Computed values

HSE06 gives La2MoWN6 in R3 an onset of strong absorption (10 per μm) of 2.571 eV, a reflectance at 589 nm of 34.91 %, a refractive index at 589 nm of 3.889, an extinction coefficient at 589 nm of 0.003, a refractive index at 193 nm of 1.948 and an extinction coefficient at 193 nm of 1.443.